SrBi$_2$O$_4$ [C2/m] by an optimally tuned hybrid (PBE-based, with a spin-orbit correction) -> calculated E$_g$^dir − E$_g$ (optimally tuned hybrid) 0.10 eV
orthorhombic Sc$_2$W$_3$O$_{12}$ by r2SCAN with independent particles and HSE06's gap, where absorption reaches 1 per μm (remark: by direct transitions alone, 0.12 eV above the indirect gap) -> photon energy at which the absorption coefficient reaches 1 μm⁻¹ 5.89 eV
Sc3As2Se [Immm] by r²SCAN -> formation energy per atom -1.73 eV/atom
Al2SbP [I-42d] by r2SCAN+rVV10 -> mass density 3.52 g/cc, energy relative to competing phases 36 meV per atom, atomisation energy per atom 3.90 eV/atom
CuMoO4-III [P-1] by HSE06, on the structure from r2SCAN+U, of the electrons alone, at long wavelengths -> optical birefringence 0.286, optical refractive index 2.292
Li$_5$Cu$_2$Fe$_5$O$_{12}$ [Imm2] by r2SCAN+U+rVV10 -> magnetic moment per atom 0.00 Bohr magnetons per atom
ScAu [Pm$\bar{3}$m] by r²SCAN -> modulus of rigidity 42 GPa, elastic modulus (E) 113 GPa
ordered Ga$_{0.75}$Al$_{0.25}$Sb [P$\bar{4}$3m] by G0W0@r2SCAN (with r2SCAN's spin-orbit coupling added) -> calculated lowest direct G₀W₀ quasiparticle gap including SOC 0.91 eV, calculated G0W0+SOC direct–fundamental gap difference 0.00 eV